Simulation summary

## amorphous In-Ga-Zn-O (In:Ga:Zn = 1:1:4), In atom (bonded to 6 O at 2.03 to 2.33 Å), defect-free, quenched sample 3
LAK on r²SCAN geometries results
remark: such values missed their lab check, which had only other elements; a learned potential made the glass
C_Q(¹¹⁵In): -308 MHz

## InGaZnO₄ (amorphous, low density, 5.53 g/cm³), In atom (bonded to 5 O; to 6 O without the defect; 2.12 Å from the defect) at an O vacancy (charge +2; the missing O was bonded to 2 In and 1 Ga; nearest metals In at 2.1 Å, In at 2.5 Å, Ga at 2.6 Å, Ga at 3.2 Å and Zn at 3.6 Å)
HSE06 on r²SCAN geometries results
remark: such values missed their lab check, which had only other elements; a learned potential made the glass; includes a lasting rearrangement of the glass; the sign means little, as η is near 1
C_Q(¹¹⁵In): 264 MHz